According to r2SCAN, an H atom (neighbours Ga at 1.69 Å (which has 4 O), In at 2.23 Å (4 O); nearest O at 2.56 and 2.69 Å) at an O vacancy holding one H (charge 0; as H on metal; the missing O was bonded to 2 In, 1 Ga and 1 Zn; nearest metals In at 1.7 Å, Zn at 1.9 Å, Ga at 2.5 Å, In at 2.7 Å and Zn at 3.9 Å) in amorphous In-Ga-Zn oxide (In:Ga:Zn = 1:2:1) (remark: not checked against measurements; a learned potential made the glass; this form is never the stable one in HSE06) has an A_iso(¹H) of 147 MHz, a smallest-magnitude principal value of the ¹H hyperfine tensor of 139 MHz, a principal ¹H hyperfine coupling constant of intermediate magnitude of 141 MHz and a principal ¹H hyperfine coupling constant of greatest magnitude of 160 MHz.
According to LAK on r2SCAN geometries, an H atom (nearest O at 0.968 and 2.16 Å; its O has Ga at 2.15 Å (which has 5 O), Ga at 2.17 Å (5 O), In at 2.31 Å (5 O)) at interstitial H (charge 0; as a hydroxyl; nearest metals Ga at 2.4 Å, Ga at 2.6 Å, In at 2.7 Å, In at 2.8 Å and Ga at 2.8 Å) in non-crystalline In-Ga oxide of metal composition In:Ga = 1:1 (remark: not checked against measurements; a learned potential made the glass; this form is never the stable one in HSE06) has an A_iso(¹H) of -6.9 MHz, a smallest-magnitude principal value of the ¹H hyperfine tensor of 1.3 MHz, a principal ¹H hyperfine coupling constant of intermediate magnitude of -5.4 MHz and a principal ¹H hyperfine coupling constant of greatest magnitude of -16.6 MHz.
At the LAK on r2SCAN geometries level, an H atom (neighbours Zn at 1.78 Å (which has 4 O), Zn at 1.80 Å (4 O), In at 2.09 Å (4 O); nearest O at 2.27 and 2.37 Å) with the most spin in its sphere at interstitial H (charge 0; as H on metal; nearest metals Zn at 1.8 Å, Zn at 1.8 Å, In at 2.1 Å, Zn at 2.9 Å and In at 3.5 Å) in amorphous oxide with a metal composition of In:Ga:Zn = 5:1:6 (remark: a learned potential made the glass; the structure isn't a minimum in HSE06; this form is never the stable one in HSE06) shows an A_iso(¹H) of 511 MHz, a smallest-magnitude principal value of the ¹H hyperfine tensor of 509 MHz, a principal ¹H hyperfine coupling constant of intermediate magnitude of 510 MHz and a principal ¹H hyperfine coupling constant of greatest magnitude of 514 MHz.
At the LAK on r2SCAN geometries level, an H atom (neighbours Zn at 1.78 Å (which has 3 O), Zn at 1.80 Å (3 O); nearest O at 2.45 and 2.48 Å; H at 1.52 Å) at an O vacancy holding two H (charge +1; as two H on metals; the missing O was bonded to 2 Ga and 1 Zn; nearest metals Ga at 2.0 Å, Zn at 2.0 Å, Ga at 2.4 Å, Zn at 3.1 Å and Ga at 3.2 Å) in non-crystalline Ga-Zn oxide of metal composition Ga:Zn = 1:1 (remark: a learned potential made the glass; the structure isn't a minimum in HSE06; this form is never the stable one in HSE06) shows an A_iso(¹H) of 471 MHz, a smallest-magnitude principal value of the ¹H hyperfine tensor of 464 MHz, a principal ¹H hyperfine coupling constant of intermediate magnitude of 466 MHz and a principal ¹H hyperfine coupling constant of greatest magnitude of 484 MHz.
At the LAK on r2SCAN geometries level, an H atom (neighbours Zn at 1.67 Å (which has 4 O), In at 1.94 Å (4 O); nearest O at 2.53 and 2.73 Å; H at 2.11 Å) at an O vacancy holding two H (charge +1; as two H on metals; the missing O was bonded to 1 In, 1 Ga and 2 Zn; nearest metals In at 1.8 Å, Zn at 2.2 Å, Zn at 2.2 Å, Ga at 2.3 Å and Zn at 3.5 Å) in amorphous oxide with a metal composition of In:Ga:Zn = 2:1:1 (remark: a learned potential made the glass; the structure isn't a minimum in HSE06; this form is never the stable one in HSE06) shows an A_iso(¹H) of 452 MHz, a smallest-magnitude principal value of the ¹H hyperfine tensor of 450 MHz, a principal ¹H hyperfine coupling constant of intermediate magnitude of 452 MHz and a principal ¹H hyperfine coupling constant of greatest magnitude of 453 MHz.
According to r2SCAN, an H atom (neighbours Ga at 1.64 Å (which has 4 O), Zn at 1.78 Å (3 O); nearest O at 2.79 and 2.82 Å) at an O vacancy holding two H (charge +1; as one H on metal and a hydroxyl; the missing O was bonded to 1 In, 1 Ga and 1 Zn; nearest metals Ga at 1.7 Å, Zn at 2.0 Å, Zn at 2.9 Å, In at 3.0 Å and In at 3.6 Å) in reduced-density amorphous InGaZnO4 (ρ = 5.24 g cm⁻³) (remark: not checked against measurements; a learned potential made the glass) has an A_iso(¹H) of 9.1 MHz, a smallest-magnitude principal value of the ¹H hyperfine tensor of 8.2 MHz, a principal ¹H hyperfine coupling constant of intermediate magnitude of 8.7 MHz and a principal ¹H hyperfine coupling constant of greatest magnitude of 10.4 MHz.
At the LAK on r2SCAN geometries level, an H atom (neighbours Zn at 1.82 Å (which has 4 O), Zn at 1.84 Å (4 O); nearest O at 2.49 and 2.49 Å) with the most spin in its sphere at interstitial H (charge 0; as H on metal; nearest metals Zn at 1.8 Å, Zn at 1.8 Å, Zn at 2.7 Å, Zn at 2.9 Å and Zn at 2.9 Å) in amorphous Ga-Zn oxide (Ga:Zn = 1:5) (remark: a learned potential made the glass; this form is never the stable one in HSE06) shows an A_iso(¹H) of 652 MHz, a smallest-magnitude principal value of the ¹H hyperfine tensor of 650 MHz, a principal ¹H hyperfine coupling constant of intermediate magnitude of 652 MHz and a principal ¹H hyperfine coupling constant of greatest magnitude of 653 MHz.
At the LAK on r2SCAN geometries level, an H atom (neighbours Ga at 1.68 Å (which has 4 O), Ga at 1.86 Å (3 O); nearest O at 2.48 and 2.60 Å) at an O vacancy holding one H (charge 0; as H on metal; the missing O was bonded to 3 Ga; nearest metals Ga at 1.5 Å, Ga at 1.8 Å, Ga at 2.1 Å, Ga at 3.2 Å and Ga at 3.7 Å) in non-crystalline Ga-Zn oxide of metal composition Ga:Zn = 5:1 (remark: not checked against measurements; a learned potential made the glass; this form is never the stable one in HSE06) shows an A_iso(¹H) of 191 MHz, a smallest-magnitude principal value of the ¹H hyperfine tensor of 183 MHz, a principal ¹H hyperfine coupling constant of intermediate magnitude of 187 MHz and a principal ¹H hyperfine coupling constant of greatest magnitude of 202 MHz.
At the LAK on r2SCAN geometries level, an H atom (neighbours Zn at 1.84 Å (which has 4 O), In at 2.31 Å (5 O); nearest O at 2.17 and 2.40 Å) with the most spin in its sphere at interstitial H (charge 0; as H on metal; nearest metals Zn at 1.8 Å, In at 2.3 Å, In at 2.8 Å, Zn at 3.0 Å and Ga at 3.1 Å) in amorphous In-Ga-Zn oxide (In:Ga:Zn = 3:1:2) (remark: a learned potential made the glass; the structure isn't a minimum in HSE06; this form is never the stable one in HSE06) shows an A_iso(¹H) of 1016 MHz, a smallest-magnitude principal value of the ¹H hyperfine tensor of 1011 MHz, a principal ¹H hyperfine coupling constant of intermediate magnitude of 1015 MHz and a principal ¹H hyperfine coupling constant of greatest magnitude of 1021 MHz.
At the LAK on r2SCAN geometries level, an H atom (neighbours Zn at 1.71 Å (which has 4 O), In at 2.09 Å (5 O); nearest O at 2.23 and 2.47 Å) with the most spin in its sphere at interstitial H (charge 0; as H on metal; nearest metals Zn at 1.7 Å, In at 2.1 Å, Zn at 2.4 Å, Zn at 2.9 Å and In at 3.0 Å) in non-crystalline In-Zn oxide of metal composition In:Zn = 1:1 (remark: a learned potential made the glass; the structure isn't a minimum in HSE06; this form is never the stable one in HSE06) shows an A_iso(¹H) of 728 MHz, a smallest-magnitude principal value of the ¹H hyperfine tensor of 726 MHz, a principal ¹H hyperfine coupling constant of intermediate magnitude of 727 MHz and a principal ¹H hyperfine coupling constant of greatest magnitude of 731 MHz.
According to HSE06 on r2SCAN geometries, an H atom (neighbours Zn at 1.62 Å (which has 4 O), Zn at 1.69 Å (3 O); nearest O at 2.20 and 2.65 Å) at interstitial H (charge 0; as H on metal; nearest metals Zn at 1.6 Å, Zn at 1.7 Å, Ga at 2.6 Å, Zn at 2.7 Å and Zn at 2.9 Å) in amorphous Ga-Zn oxide (Ga:Zn = 1:2) (remark: a learned potential made the glass; the structure isn't a minimum in HSE06; this form is never the stable one in HSE06) has an A_iso(¹H) of 425 MHz, a smallest-magnitude principal value of the ¹H hyperfine tensor of 424 MHz, a principal ¹H hyperfine coupling constant of intermediate magnitude of 424 MHz and a principal ¹H hyperfine coupling constant of greatest magnitude of 428 MHz.
At the LAK on r2SCAN geometries level, an H atom (neighbours Zn at 1.80 Å (which has 3 O), Zn at 1.81 Å (4 O); nearest O at 2.33 and 2.49 Å) at an O vacancy holding two H (charge +1; as two H on metals; the missing O was bonded to 1 In and 3 Zn; nearest metals In at 1.9 Å, Zn at 2.1 Å, Zn at 2.2 Å, Zn at 2.4 Å and In at 3.3 Å) in non-crystalline In-Zn oxide of metal composition In:Zn = 1:3 (remark: a learned potential made the glass; the structure isn't a minimum in HSE06; this form is never the stable one in HSE06) shows an A_iso(¹H) of 649 MHz, a smallest-magnitude principal value of the ¹H hyperfine tensor of 646 MHz, a principal ¹H hyperfine coupling constant of intermediate magnitude of 649 MHz and a principal ¹H hyperfine coupling constant of greatest magnitude of 651 MHz.
At the r2SCAN level, an H atom (nearest O at 0.996 and 2.70 Å; its O has Ga at 1.91 Å (which has 5 O), Ga at 2.02 Å (6 O), Ga at 2.33 Å (5 O)) at interstitial H (charge 0; as a hydroxyl; nearest metals Ga at 2.1 Å, Ga at 2.5 Å, Ga at 2.6 Å, Ga at 3.0 Å and Ga at 3.0 Å) in Ga2O3 in the amorphous phase (remark: not checked against measurements; a learned potential made the glass; it may ionize in a larger cell; this form is never the stable one in HSE06) shows an A_iso(¹H) of -1 MHz, a smallest-magnitude principal value of the ¹H hyperfine tensor of -21.5 MHz, a principal ¹H hyperfine coupling constant of intermediate magnitude of -25.0 MHz and a principal ¹H hyperfine coupling constant of greatest magnitude of 43.4 MHz.
At the r2SCAN level, an H atom (neighbours In at 2.45 Å (which has 4 O); nearest O at 2.40 and 2.61 Å; H at 0.766 Å) at an O vacancy holding two H (charge +1; as H2; the missing O was bonded to 2 In, 1 Ga and 1 Zn; nearest metals Ga at 2.0 Å, Zn at 2.6 Å, In at 2.8 Å, In at 3.1 Å and In at 3.6 Å) in amorphous oxide with a metal composition of In:Ga:Zn = 3:2:1 (remark: not checked against measurements; a learned potential made the glass; it may ionize in a larger cell; this form is never the stable one in HSE06) shows an A_iso(¹H) of 134 MHz, a smallest-magnitude principal value of the ¹H hyperfine tensor of 132 MHz, a principal ¹H hyperfine coupling constant of intermediate magnitude of 133 MHz and a principal ¹H hyperfine coupling constant of greatest magnitude of 137 MHz.
At the r2SCAN level, an H atom (neighbours In at 1.98 Å (which has 5 O), In at 2.00 Å (5 O); nearest O at 2.46 and 2.60 Å) at an O vacancy holding one H (charge 0; as H on metal; the missing O was bonded to 1 In and 2 Ga; nearest metals Ga at 1.8 Å, Ga at 1.9 Å, In at 2.2 Å, Ga at 3.5 Å and Ga at 3.8 Å) in amorphous oxide with a metal composition of In:Ga:Zn = 2:3:1 (remark: not checked against measurements; a learned potential made the glass; this form is never the stable one in HSE06) shows an A_iso(¹H) of 79.3 MHz, a smallest-magnitude principal value of the ¹H hyperfine tensor of 75.6 MHz, a principal ¹H hyperfine coupling constant of intermediate magnitude of 76.3 MHz and a principal ¹H hyperfine coupling constant of greatest magnitude of 86.1 MHz.